B3LYP-D4/C-PCM predicts that the rupture of the Si–O bond of the HSQ model compound SiH(OSiH3)2–OSiH3 by the combined action of HF and H3O⁺ in aqueous media (associative route in 1 M pre-associated etchant with 3 extra explicit solvent waters) (remark: this method missed its lab check) has a ΔG(lower → upper point) at T = 25 °C using the barrier-determining pair from ωB97M-V of 80.3 kJ mol⁻¹.

B3LYP-D4/C-PCM gives the aqueous cleavage of the Si-O bond of Si(OH)3-OSi(OH)F2 (a cluster model of SiO2) by HF with H3O⁺ (3 further explicit waters, etchant at 1 mol/L, its parts already together, associative path) (remark: this method missed its lab check) a ΔG(lower → upper point) at T = 25 °C using the barrier-determining pair from ωB97M-V of 51.4 kJ mol⁻¹.

B3LYP-D4/C-PCM predicts that F⁻ attack on a GeF3-SnH3 cluster representing GeSn with Ge–Sn bond rupture in aqueous medium (3 extra explicit H2O, [etchant] = 1 M, associative pathway) (remark: this method missed its lab check) has a ΔG(lower → upper point) at T = 25 °C using the barrier-determining pair from ωB97M-V of 138.7 kJ mol⁻¹.

B3LYP-D4/C-PCM gives the oxidation of the Si-Si bond in the silicon cluster model Si(OH)3-SiH3 by H2O2 in aqueous solution (multistep oxidation pathway, [etchant] = 1 M, without additional explicit water) (remark: this method missed its lab check) a ΔG(lower → upper point) at T = 25 °C using the barrier-determining pair from ωB97M-V of 124.1 kJ mol⁻¹.

B3LYP-D4/C-PCM gives the aqueous cleavage of the Si-Si bond of Si(OSiH3)(SiH3)2-SiH3 (a cluster model of silicon under its native oxide) by HF (3 extra explicit H2O, [etchant] = 1 M, associative pathway) (remark: this method missed its lab check) a ΔG(lower → upper point) at T = 25 °C using the barrier-determining pair from ωB97M-V of 117.5 kJ mol⁻¹.

B3LYP-D4/C-PCM predicts that the H2PO4⁻-assisted reaction Si(OH)3-OSi(OH)3 + H2O (aq, Si-O cleavage, SiO2 cluster model) (3 extra explicit H2O, [etchant] = 1 M, associative pathway) (remark: this method missed its lab check) has a ΔG(lower → upper point) at T = 25 °C using the barrier-determining pair from ωB97M-V of 83.0 kJ mol⁻¹.

B3LYP-D4/C-PCM predicts that the aqueous cleavage of the Sn-O bond of Sn(OH)3-OSn(OH)3 (a cluster model of SnO2) by OH⁻ (2 further explicit waters, etchant at 1 mol/L, hydrolysis) (remark: this method missed its lab check; the metal has fewer neighbors than in many solids, so may react far more easily than its film; the metal may hold too few waters; ωB97M-V's barriers on metals are below measured ones; forms with a further bridge, which can be much lower, were left out) has a ΔG(lower → upper point) at T = 25 °C using the barrier-determining pair from ωB97M-V of 45.1 kJ mol⁻¹.

B3LYP-D4/C-PCM gives the cleavage of the Si–O bond in Si(CH3)3-OSi(OH)3 (a model cluster for a silylated oxide or low-k dielectric) by aqueous NH2O⁻ (3 extra explicit H2O, [etchant] = 1 M, associative pathway) (remark: this method missed its lab check) a ΔG(lower → upper point) at T = 25 °C using the barrier-determining pair from ωB97M-V of 111.9 kJ mol⁻¹.

B3LYP-D4/C-PCM gives the aqueous cleavage of the Ga-N bond of GaCl2(H2O)-NH2 (a cluster model of GaN) by OH⁻ (3 further explicit waters, etchant at 1 mol/L, hydrolysis) (remark: this method missed its lab check; the metal has fewer neighbors than in many solids, so may react far more easily than its film; the metal may hold too few waters; ωB97M-V's barriers on metals are below measured ones) a ΔG(lower → upper point) at T = 25 °C using the barrier-determining pair from ωB97M-V of 27.6 kJ mol⁻¹.

B3LYP-D4/C-PCM gives Si–O bond cleavage in Si(OSiH3)2(OH)-OSiH3 (a cluster model of SiO2) by aqueous F⁻ in the presence of NH4⁺ (associative route in 1 M pre-associated etchant with 3 extra explicit solvent waters) (remark: this method missed its lab check) a ΔG(lower → upper point) at T = 25 °C using the barrier-determining pair from ωB97M-V of 77.2 kJ mol⁻¹.

B3LYP-D4/C-PCM predicts that the aqueous cleavage of the Zr-O bond of Zr(OH)2F-OZr(OH)3 (a cluster model of ZrO2) by HF (3 further explicit waters, etchant at 1 mol/L, a path on which the metal first binds the new group) (remark: this method missed its lab check; another path, with a much lower barrier, may be taken instead; the metal has fewer neighbors than in many solids, so may react far more easily than its film; the metal may hold too few waters; ωB97M-V's barriers on metals are below measured ones; forms with a further bridge, which can be much lower, were left out) has a ΔG(lower → upper point) at T = 25 °C using the barrier-determining pair from ωB97M-V of 40.5 kJ mol⁻¹.

B3LYP-D4/C-PCM predicts that the aqueous cleavage of the Si-Si bond of Si(OH)3-SiH2BH3⁻ (a cluster model of boron-doped silicon) by F⁻ (3 further explicit waters, etchant at 1 mol/L, associative path) (remark: this method missed its lab check; continuum solvation is poor at so high a charge) has a ΔG(lower → upper point) at T = 25 °C using the barrier-determining pair from ωB97M-V of 140.2 kJ mol⁻¹.

B3LYP-D4/C-PCM gives the aqueous cleavage of the Ti-N bond of Ti(NH2)3-NHTi(NH2)3 (a cluster model of a nitrogen-rich nitride of Ti) by HF (3 additional explicit waters, etchant concentration 1 mol/L, via initial coordination of the entering group to the metal) (remark: this method missed its lab check; the metal has fewer neighbors than in many solids, so may react far more easily than its film; the metal may hold too few waters; ωB97M-V's barriers on metals are below measured ones; forms with a further bridge, which can be much lower, were left out) a ΔG(lower → upper point) at T = 25 °C using the barrier-determining pair from ωB97M-V of 31.8 kJ mol⁻¹.

B3LYP-D4/C-PCM gives the silicon nitride wet-etch step in which water, aided by H3PO4, cleaves the Si-N bond of the model cluster Si(NHSiH3)(NH2)2-NH2 in aqueous solution (3 extra explicit H2O, [etchant] = 1 M, associative pathway) (remark: this method missed its lab check; ωB97M-V's Si-N barriers are far below those from measured etch rates) a ΔG(lower → upper point) at T = 25 °C using the barrier-determining pair from ωB97M-V of 14.2 kJ mol⁻¹.

B3LYP-D4/C-PCM gives low-k OSG Si-O hydrolysis (aqueous, ethylenediamine-assisted, cluster model Si(CH3)(OH)2-OSiH3) (3 extra explicit H2O, [etchant] = 1 M, associative pathway) (remark: this method missed its lab check) a ΔG(lower → upper point) at T = 25 °C using the barrier-determining pair from ωB97M-V of 58.9 kJ mol⁻¹.

B3LYP-D4/C-PCM gives the aqueous cleavage of the Ga-O bond of Ga(OH)2(H2O)-OSi(OH)3 (a cluster model of a silicate of Ga) by water (hydrolytic cleavage in neat water with 3 additional explicit waters) (remark: this method missed its lab check; rough, as its top isn't a saddle; the metal has fewer neighbors than in many solids, so may react far more easily than its film; the metal may hold too few waters; ωB97M-V's barriers on metals are below measured ones; forms with a further bridge, which can be much lower, were left out) a ΔG(lower → upper point) at T = 25 °C using the barrier-determining pair from ωB97M-V of 39.3 kJ mol⁻¹.

B3LYP-D4/C-PCM predicts that the wet-etch step in which HF in water breaks the Si-O bond of the SiO2 cluster model Si(OSiH3)2(OH)-OH (3 extra explicit H2O, [etchant] = 1 M, associative pathway) (remark: this method missed its lab check) has a ΔG(lower → upper point) at T = 25 °C using the barrier-determining pair from ωB97M-V of 63.6 kJ mol⁻¹.

B3LYP-D4/C-PCM gives the aqueous cleavage of the Si-Si bond of SiH2(OH)-Si(GeH3)3 (a cluster model of SiGe) by HF (3 further explicit waters, etchant at 1 mol/L, associative path) (remark: this method missed its lab check) a ΔG(lower → upper point) at T = 25 °C using the barrier-determining pair from ωB97M-V of 85.4 kJ mol⁻¹.

B3LYP-D4/C-PCM predicts that the aqueous cleavage of the Si-N bond of Si(CH3)2(NH2)-NHSiH3 (a cluster model of SiCN) by water (3 further explicit waters, in pure water, direct path with no adduct) (remark: this method missed its lab check; a lower path may exist; ωB97M-V's Si-N barriers are far below those from measured etch rates) has a ΔG(lower → upper point) at T = 25 °C using the barrier-determining pair from ωB97M-V of 116.0 kJ mol⁻¹.

B3LYP-D4/C-PCM predicts that aqueous silicon–hydrogen bond oxidation in the SiH(SiH3)2–H cluster model of Si with H2SO5 as the oxidizer (3 more explicit waters, c(etchant) = 1 mol/L, etchant preassembled, oxidation in one step) (remark: this method missed its lab check; B3LYP-D4 and ωB97M-V disagree, so the saddle may be misplaced) has a ΔG(lower → upper point) at T = 25 °C using the barrier-determining pair from ωB97M-V of 103.7 kJ mol⁻¹.

B3LYP-D4/C-PCM gives the aqueous cleavage of the Si-Ge bond of SiH3-GeH3 (a cluster model of SiGe) by HF (3 further explicit waters, etchant at 1 mol/L, associative path) (remark: this method missed its lab check; ωB97M-V's barriers for Ge and SiGe are far above those from measured etch rates) a ΔG(lower → upper point) at T = 25 °C using the barrier-determining pair from ωB97M-V of 100.1 kJ mol⁻¹.

B3LYP-D4/C-PCM gives the aqueous cleavage of the Ge-Ge bond of GeH3-GeH3 (a cluster model of germanium) by F⁻ (adduct-free direct pathway, 1 M etchant, 3 added explicit waters) (remark: this method missed its lab check; ωB97M-V's barriers for Ge and SiGe are far above those from measured etch rates) a ΔG(lower → upper point) at T = 25 °C using the barrier-determining pair from ωB97M-V of 161.4 kJ mol⁻¹.

B3LYP-D4/C-PCM gives the aqueous cleavage of the Ge-H bond of GeH(GeH3)2-H (a cluster model of germanium) by F⁻ (4 further explicit waters, etchant at 1 mol/L, direct path with no adduct) (remark: this method missed its lab check; ωB97M-V's barriers for Ge and SiGe are far above those from measured etch rates) a ΔG(lower → upper point) at T = 25 °C using the barrier-determining pair from ωB97M-V of 167.2 kJ mol⁻¹.

B3LYP-D4/C-PCM predicts that the splitting of the SiHF-Si bond by OH⁻ at a (100)-type edge atom of a water-solvated ten-atom silicon cage with dangling bonds saturated by hydrogen (3 extra explicit H2O, [etchant] = 1 M, associative pathway) (remark: this method missed its lab check; rough, as its top isn't a saddle) has a ΔG(lower → upper point) at T = 25 °C using the barrier-determining pair from ωB97M-V of 45.3 kJ mol⁻¹.